Compound & Symmetry & Case & Functional & Remark & Result \\
\hline
CH$_{3}$C(CH$_{2}$)(CH$_{3}$)N(ads) on Al$_{3}$Ta(110) with Al termination & - & - & rev-vdW-DF2 & this method missed its lab check & formation energy relative to CH$_{4}$(g), NH$_{3}$(g) and H$_{2}$(g) 2.36 eV \\
unsupported (001) nanosheet comprising 6 cationic layers of orthorhombic Pca21-HfO$_{2}$ & - & polarization along c, 1 F⁻ adsorbed on the positive surface and 1 H⁺ on the negative surface per 26 Å² cell & r2SCAN+rVV10 & not checked against measurements & cation interlayer distance d_1,2, counted from the positive polar face 2.379 Å; cation interlayer distance d_2,3, counted from the positive polar face 2.499 Å; cation interlayer distance d_3,4, counted from the positive polar face 2.503 Å; cation interlayer distance d_4,5, counted from the positive polar face 2.528 Å; cation interlayer distance d_5,6, counted from the positive polar face 2.486 Å \\
YMgGa & #189 & r2SCAN-relaxed structure & r2SCAN with spin–orbit coupling & - & ballistic conductance per unit area across the (0001) plane 0.101 ×10¹⁵ S/m²; ballistic conductance per unit area across the (10-10) plane 0.0491 ×10¹⁵ S/m²; ballistic conductance per unit area across the (11-20) plane 0.0480 ×10¹⁵ S/m²; ballistic conductance per unit area across the (10-11) plane 0.0896 ×10¹⁵ S/m² \\
zinc-blende SiGe & - & phosphorus on the germanium site paired with the oxygen interstitial (P$_{\mathrm{Ge}}$–O$_{\mathrm{i}}$), an ordered alloy, charge +1, atom: P with 4 Si at 2.29 to 2.37 Å and 1 O at 2.80 Å, part of the defect & HSE06 ΔSCF on r2SCAN geometries & such values missed their lab check, which had only other elements; one k-point can split like atoms by about 0.3 eV & P 2p core-level binding energy shift relative to substitutional P on the Ge site in charge state +1 -0.23 eV \\
reactant complex of the gas-phase abstraction Ru(C2H5)Cp(CO)2 + OH → Ru(C2H4)Cp(CO)2 + H2O & - & multiplicity: doublet & ωB97X-D3(BJ) & - & entropy relative to the separated reactants at 298 K and 1 bar -117.2 J/(mol K); total Hirshfeld charge of the reactant 1 fragment 0.03 e; N$_{α}$ − N$_{β}$ on the first reactant fragment 0.04 \\
(111) face of germanium with one hydrogen atom bonded to each outermost atom & - & recoil ejection of GeH from the surface, GeH recoiling as a unit along the outward normal, bound to the surface by 3 Ge–Ge bonds, its Ge initially 1.55 Å below the uppermost atom, 1.25 nm² supercell at 0 K & DFT (r2SCAN) & this method missed its lab check on differences between elements' cohesive energies & unrelaxed binding energy of GeH (cost of removal as a neutral unit, all atoms fixed) 5.63 eV \\
an isolated pair of neutral Cl and Ta atoms & - & lowest electronic state found, spin-unrestricted & scalar-relativistic CCSD(T) & unlike r2SCAN's & number of unpaired electrons (n$_{α}$ − n$_{β}$) at r = 0.7 Å 0.00; number of unpaired electrons (n$_{α}$ − n$_{β}$) at r = 1.2 Å 2; number of unpaired electrons (n$_{α}$ − n$_{β}$) at r = 1.3 Å 2; number of unpaired electrons (n$_{α}$ − n$_{β}$) at r = 1.4 Å 2; number of unpaired electrons (n$_{α}$ − n$_{β}$) at r = 1.5 Å 2; number of unpaired electrons (n$_{α}$ − n$_{β}$) at r = 1.6 Å 2 \\
parallel-stacked bilayer InSe switched from AbbA BccB to AbbA CaaC by interlayer sliding & - & biaxial strain ε = +4%, site order: bottom to top, uppercase = anion & r2SCAN+rVV10 & this method missed its lab check & domain wall width w$_{shear}$ (FK model) 3.09 nm \\
NH$_{3}$-mediated Zr–O bond hydrolysis in Zr(OH)$_{3}$–OZr(OH)$_{3}$ (ZrO$_{2}$ cluster model) in water & - & with 3 extra water molecules treated explicitly, 1 mol L⁻¹ etchant, via hydrolysis & ωB97M-V/C-PCM//B3LYP-D4 & this method missed its lab check; rough, as its top isn't a saddle; the metal has fewer neighbors than in many solids, so may react far more easily than its film; the metal may hold too few waters; ωB97M-V's barriers on metals are below measured ones; forms with a further bridge, which can be much lower, were left out & Gibbs energy of activation at 25 °C taken as the largest increase from the reactants or any preceding minimum 77.3 kJ mol⁻¹; log10(k$_{Eyring}$/s⁻¹) per bond at 25 °C with 1 mol/L etchant -0.7 \\
amorphous InGaZnO4 & - & Zn atom (bonded to 5 O at 2.00 to 2.29 Å), defect-free, quenched sample 6 & HSE06 on r2SCAN geometries & such values missed their lab check; a learned potential made the glass & ⁶⁷Zn quadrupole coupling C_Q (eQV_zz/h) 9.8 MHz \\
dissociative electron attachment to gas-phase P(NH$_{2}$)$_{2}$ forming NH$_{2}$⁻ and P(NH$_{2}$) & - & - & ωB97M-V//ωB97X-D3(BJ) & not checked against measurements; a ground state's spin is unsure & reaction threshold energy from thermochemistry at 0 K 2.72 eV \\
Σ7 (41-50)[0001] symmetric tilt grain boundary in hcp Hf & - & - & DFT (r2SCAN) & not checked against measurements & Griffith work of fracture of the perfect crystal on the boundary planes 4.27 J/m2 \\
cyclo[CCH(O)CHCHCHCH] adsorbed on Mo(111) & - & - & optB88-vdW//rev-vdW-DF2 & the same calculation in rev-vdW-DF2 missed its lab check & formation energy relative to H$_{2}$O(g), CH$_{4}$(g) and H$_{2}$(g) 4.61 eV \\
SiH$_{2}$F$_{2}$* → SiHF$_{2}$* + H* on Ni/Si-terminated NiSi(111) & - & - & harmonic transition-state theory on RPBE//rev-vdW-DF2 & - & log10(k$_{rev}$/s⁻¹) at 300 °C, per site at unit coverages -0.1; log10 of the reactive uptake coefficient per gas-surface collision at T = 300 °C -7.9 \\
amorphous indium gallium zinc oxide with an atomic ratio of In:Ga:Zn = 3:1:2 & - & Ga atom (bonded to 4 O; 3.35 Å from the defect) at an O vacancy holding one H (charge +1; as H on metal; the missing O was bonded to 4 In; nearest metals In at 2.1 Å, In at 2.3 Å, In at 2.3 Å, In at 2.5 Å and Ga at 3.5 Å) & HSE06 on r2SCAN geometries & such values missed their lab check; a learned potential made the glass & ⁷¹Ga quadrupolar coupling constant C_Q 19.1 MHz \\
gas-phase DI channel e⁻ + ClF$_{3}$ → 2e⁻ + ClF$_{2}$⁺ + F & - & - & r2SCAN-D4//ωB97X-D3(BJ) & not checked against measurements & reaction threshold energy from thermochemistry at 0 K 13.03 eV \\
monoclinic polymorph of HfO$_{2}$ (P21/c) with 75% overall cation-site Zr occupancy built up by filling adjacent cation layers in turn parallel to the bc plane of the polar phase & - & relaxed lattice, Zr$_{24}$Hf$_{8}$O$_{64}$ simulation cell & DFT (PBEsol) & not checked against measurements & ⟨ε$_{∞}$⟩ 5.22 \\
HF$_{2}$⁻ attack on a Si(GeH$_{3}$)(OH)$_{2}$-GeH$_{3}$ cluster representing SiGe with Si–Ge bond rupture in aqueous medium & - & microsolvated by 3 extra waters, 1 mol/L etchant, associative route & DLPNO-CCSD(T)/CBS//B3LYP-D4 plus ωB97M-V/SMD solvation & this method missed its lab check; ωB97M-V's barriers for Ge and SiGe are far above those from measured etch rates & Gibbs energy of activation at 25 °C taken as the largest increase from the reactants or any preceding minimum 59.7 kJ mol⁻¹; log10(k$_{Eyring}$/s⁻¹) per bond at 25 °C with 1 mol/L etchant 2.3 \\
the reaction RuCl2(CO)3* + Al* → RuCl(CO)3* + AlCl* on Al-terminated RuAl(100) & - & - & optB88-vdW//rev-vdW-DF2 & this method puts whole depositions too far uphill & reaction energy at infinite separation of the adsorbed species -0.55 eV \\
amorphous Al2O3 with 7.2 OH per nm² & - & reaction MoO2Br2 → MoO2Br* + Br* at a full inhibitor layer of bis(dimethylamino)dimethylsilane (bound by SiMe2(NMe2)2 + H* → SiC4H12N* + C2H7N; 1.8 per nm²), less one molecule per cell,, 1.11 nm² cell & rev-vdW-DF2//r2SCAN+rVV10 & not checked against measurements; one patch of a glass that a learned potential made; the slab has a lower form & energy of the transition state with respect to the separated reactants 0.14 eV; activation energy from the adsorbed state 1.37 eV; change in transition-state energy due to the inhibitor (inhibited − uninhibited, most favorable site on each) 0.29 eV; reaction energy from the separated reactants to the adsorbed products -0.69 eV \\
amorphous indium gallium zinc oxide with an atomic ratio of In:Ga:Zn = 1:2:1 & - & In atom (bonded to 5 O; to 6 O without the defect; 2.53 Å from the defect) at an O vacancy (charge 0; the missing O was bonded to 3 In and 1 Ga; nearest metals In at 1.3 Å, Ga at 2.0 Å, In at 2.4 Å, In at 2.5 Å and Zn at 3.1 Å) & LAK on r2SCAN geometries & such values missed their lab check, which had only other elements; a learned potential made the glass & ¹¹⁵In NMR quadrupolar coupling parameter C_Q 169 MHz \\
TaN & #187 & isolated [10-10] nanowire with a diameter of 0.99 nm, made, 36 atoms per unit cell, composition Ta$_{18}$N$_{18}$, T = 300 K, transport along the wire axis & PBEsol on rescaled r2SCAN geometries & not checked against measurements; very sensitive to the Fermi level & conductance in the ballistic limit 1.57 G₀; area-normalized ballistic conductance 0.161 ×10¹⁵ S/m²; Sharvin conductance per unit area relative to the bulk value 3.47; (σ/τ)/(σ/τ)_bulk at equal constant τ 1.82; majority-spin fraction of the ballistic conductance 23 % \\
4H-SiC & - & fluorine on the carbon site paired with the silicon vacancy (F$_{\mathrm{C}}$–V$_{\mathrm{Si}}$), 4H polytype, charge -2, spin 1/2, on the hexagonal site of Si and the quasi-cubic site of C, about C1 symmetry, nucleus: Si with 4 C at 1.84 to 1.89 Å, 1.84 Å from the atom with the most spin & PBEsol on HSE06 geometries & the isotropic part lacks core polarization & isotropic HFCC of ²⁹Si 21.4 MHz; ²⁹Si anisotropic HFCC A$_{aniso}$ (A∥ = A$_{iso}$ + 2A_aniso) 0.41 MHz \\
elementary step MoO$_{2}$I* + * → MoOI* + O* on tetragonal MoSi$_{2}$(112) with Si termination & - & - & harmonic transition-state theory on r2SCAN+rVV10//rev-vdW-DF2 & the same calculation in rev-vdW-DF2 missed its lab check on barriers; only an estimate, as no saddle converged & log10(k$_{rev}$/s⁻¹) at 300 °C, per site at unit coverages 6.2 \\
Al3Ti & I4/mmm & free-standing 0.61 nm diameter [001] nanowire, D022 structure, 16 atoms per repeat, as Al12Ti4 & DFT (r2SCAN) & this method missed its lab check on elements' work functions; partly reconstructed from the ideal cut; magnetic here, unlike the bulk, perhaps spuriously & work function 4.26 eV \\
bcc Fe Σ3[1-10](552)/(112) ATGB & - & - & DFT (PBEsol) & the same calculation in r2SCAN missed its lab check; the boundary has opposed moments & specific grain boundary energy 1.848 J/m2 \\
one Na atom on free-standing 1H-MoS$_{2}$ single layer with one column of S (upper and lower) substituted by O & - & - & rev-vdW-DF2 on r2SCAN+rVV10 geometries & not checked against measurements & through-plane migration barrier across the sheet from the landing site 7.11 eV \\
P2O5-SiO2 glass with an atomic ratio Si:P of 8:1 (model composition Si$_{32}$P$_{4}$O$_{74}$) & - & reaction Si-O + HCl → Si-Cl + H-O of one molecule with one Si-O bond, for one 1.63 Å Si–O bond selected for low product energy, attacked Si coordinated by 4 O, leaving O by 2 Si, Si–O–Si angle 137° & PBE0-D3(BJ) on r2SCAN+rVV10 geometries & the glass is a bond-switching model; the starting state may be no true minimum & calculated Γ-point band gap of the supercell in the pre-reaction complex 7.91 eV \\
gas-phase dissociative electron attachment e⁻ + Ir(EtCp)(C2H4)2 → Ir(C2H4)2 + EtCp⁻ & - & - & PBE0-D3(BJ)//ωB97X-D3(BJ) & not checked against measurements & reaction threshold energy from thermochemistry at 0 K 2.17 eV \\
gaseous Ir(OAc)3 & - & - & ωB97M-V//PBE0-D3(BJ) & - & ground-state spin multiplicity (2S+1) 1 \\
aqueous oxidation of the Si-H bond of Si(SiH3)(PH2)(OH)-H (a cluster model of silicon with phosphorus) by peracetic acid & - & etchant conc. 1 M, 3 added explicit waters, alternate to the lowest path located, single-step oxidation mechanism & ωB97M-V/SMD//B3LYP-D4 & this method missed its lab check; probably too high, as this functional overestimates saddles with a long O-O bond & Gibbs energy of activation at 25 °C taken as the largest increase from the reactants or any preceding minimum 129.5 kJ mol⁻¹ \\
defect complex of an oxygen vacancy and an added nitrogen atom near the a-Al$_{2}$O$_{3}$/a-InGaZnO$_{4}$ heterointerface & - & 5.1 angstroms inside the Al$_{2}$O$_{3}$ (amorphous) from interface 1 & DFT (r2SCAN) & one site in one model; not checked against measurements & dissociation energy for release of a free N atom, defect charge q = +1 in both initial and final states 4.32 eV; dissociation energy for release of a free N atom, defect charge q = 0 in both initial and final states 6.28 eV \\